Computed values

Crystal; Case; Method; Remark; Result
the reaction MoOBr2* → MoBr2* + O* on Mo(321); -; optB88-vdW//rev-vdW-DF2; "the same calculation in rev-vdW-DF2 missed its lab check; a pose with a barely broken bond is lower; further bonds break past the saddle"; energy barrier for the surface reaction from the adsorbed initial state 0.29 eV
reaction RhCp(CO)2* → RhCp(CO)* + CO* on Rh(111) precovered with 10.2 O per nm²; cell cross-section 1.57 nm^2; optB88-vdW//rev-vdW-DF2; the same calculation in rev-vdW-DF2 missed its lab check on clean surfaces' barriers; "energy barrier for the surface reaction from the adsorbed initial state 0.28 eV; transition-state energy referenced to the vapour-phase reactant -2.05 eV; transition-state destabilization relative to the clean surface, both energies referenced to the gas (positive = less stable) 1.08 eV"
splitting of surface-bound OH into adsorbed hydrogen and oxygen atoms on Si-terminated tetragonal WSi2(112); -; optB88-vdW//rev-vdW-DF2; "the same calculation in rev-vdW-DF2 missed its lab check; the surface itself rearranges"; energy barrier for the surface reaction from the adsorbed initial state 1.44 eV
SiH2Cl(ads) → SiH2(ads) + Cl(ads) on Si-terminated TaSi2(10-12); -; RPBE//rev-vdW-DF2; -; energy barrier for the surface reaction from the adsorbed initial state 0.31 eV